DFT results

Formula, Space group, System, Functional, Remark, Defect formation energy [eV]
Ir7Sc4Si6, "Im-3m, cubic", "neutral He_i, 34-atom cell, from the pure elements", DFT (LDA), doubtful: it includes the strain energy of another functional's geometry, 2.11
ZrLi2N2, "P-3m1, trigonal", "neutral V_Zr, 45-atom cell, from the pure elements", DFT-PBE, -, 10.73